## (001) α-strontium pyrophosphate surface, O (out of 3 O) termination above P, O, 2 O (out of 3 O) and Sr, from the bulk band edges
HSE06 results
electron affinity: 2.5 eV